First-principles data

Compound & Symmetry & Functional & Bulk modulus [GPa] & experimental value \\
\hline
FeRh$_2$Ge & I4/mmm & DFT (PBEsol) & 227 & - \\
Rh$_5$InAl$_4$ & P4/mmm & DFT (PBEsol) & 201 & - \\
MgBeZn2O4 & I-42m & SevenNet-l3i5 (machine-learned potential) & 142 & - \\
Pd$_4$Au$_3$In$_2$ & C2/m & DFT (r2SCAN) & 151 & - \\
HfCo$_2$Ga$_5$ & I4/mmm & MACE-MPA-0 (machine-learned potential) & 122 & - \\
Sc$_4$ZrCu$_5$ & P4/mmm & MACE-MPA-0 (machine-learned potential) & 84 & - \\
MgAu$_8$Ga$_2$ & C2/m & DFT (PBEsol) & 136 & - \\
Rb$_2$GeBr$_2$I$_2$ & I4/mmm & PET-OMat-S+D3(BJ) (machine-learned potential) & 17 & - \\
Ba2HfS2Se2 & I4/mmm & PET-OMat-S (machine-learned potential) & 52 & - \\
Ba2CuSi2O7 & P-421m & DFT (r2SCAN) & 93 & - \\
Sc$_3$Zr$_2$N$_4$ & R-3m & SevenNet-l3i5 (machine-learned potential) & 157 & - \\
La$_2$AgAuGa$_4$ & Amm2 & PET-OMat-S (machine-learned potential) & 69 & - \\
La2Fe2CSi2 & C2/m & DFT (PBEsol) & 100 & - \\
RuPtP & F-43m & DFT (PBEsol) & 262 & - \\
Hg$_2$GeSiP$_4$ & I-4 & DFT (LDA) & 89 & - \\
CoPtCu$_2$ & P4mm & DFT (PBEsol) & 204 & - \\
AlAsO4 & Cmmm & vdW-DF3-opt1 & 220 & AlAsO4 (trigonal, P3121): bulk modulus 36 GPa \\
Ba$_3$Zn$_2$NiO$_6$ & C2 & DFT (r2SCAN) & 92 & - \\
MgCuAgTiS4 & I-4 & DFT (r2SCAN) & 69 & - \\
Ga2AsBi & I-42d & PET-OMat-S (machine-learned potential) & 44 & - \\
MgYPd5As2 & P4/mmm & DFT (r2SCAN) & 130 & - \\
Hf$_3$ZrO & Pm-3m & MACE-MPA-0 (machine-learned potential) & 124 & - \\
Sc$_3$CuAl$_2$ & P4/mmm & SevenNet-0 (machine-learned potential) & 60 & - \\
Sc6AlGaO & F-43m & DFT (r2SCAN) & 85 & - \\
Ta$_5$Mo & C2/m & PET-OMat-S (machine-learned potential) & 194 & - \\
GaAl4As5 & I-4m2 & DFT (PBEsol) & 72 & - \\
monoclinic Ag2HgGeO2Te2 & C2 & DFT (PBEsol) & 62 & - \\
MgLaPd$_2$ & R-3m & SevenNet-0 (machine-learned potential) & 76 & - \\
Ti$_8$Ta & I4/mmm & EAM (force field) & 102 & - \\
Ca$_5$MgS$_6$ & C2/m & MACE-MPA-0 (machine-learned potential) & 58 & - \\
Ga3B4P7 & I-4m2 & DFT (PBEsol) & 124 & - \\
Mg$_3$RuPd$_2$Ge$_3$ & P-62m & PET-OMat-S (machine-learned potential) & 100 & - \\